Computed values

Compound; System; Method; Remark; Shortest O–Ru bond length between adsorbate and surface [angstrom]
atomic O adsorbed on Ru(10-15) precovered with 2.2 tmm per nm²; 1.35 nm² cell, tmm: trimethylenemethane; rev-vdW-DF2; "the layer rearranges into a lower form than its reference; the search may have missed a lower arrangement of the layer"; 1.89